First-principles data

With HSE06 on r2SCAN geometries, we obtain for P on Si's site at the Si core of the basal 90° Shockley partial in SiC (P63mc) (4H polytype, Burgers vector 1/3⟨1-100⟩, line along ⟨11-20⟩, glide plane (0001), core structure: glide set, with the single-period reconstruction, one defect per 12.3 Å of line) (remark: the same calculation in r2SCAN missed its lab check in Si) a binding energy to the dislocation (positive = attractive) at a Fermi level 0.76 eV above the VBM of 0.55 eV and a binding energy to the dislocation (positive = attractive) at a Fermi level 2.61 eV above the VBM of 1.84 eV.